## clean Si(001)-2×1 with rebonded SB steps, reaction C2H4(g) → C2H4* (addition to dangling bonds; one C atom bonds to each site) at two neighbouring rebonded atoms at a step's foot (bare Si and bare Si), 4.73 nm² cell
r²SCAN+rVV10 results
remark: this method missed its lab check on barriers; no saddle was found; the barrier from the intact adsorbed state is unknown; the steps were kept buckled, though a level form with spins is lower in some methods
activation barrier from the start of the path: 0.00 eV

## gas-phase reaction ZrCl3(OEt) → ZrHCl3 + MeCHO
transition-state theory on ωB97M-V//PBE0-D3(BJ) results
remark: not checked against measurements; the saddle lies below the separated products
lg(k∞/s⁻¹) at T = 200 °C: -11.0
lg(k∞/s⁻¹) at T = 300 °C: -6.0
lg(k∞/s⁻¹) at T = 400 °C: -3.0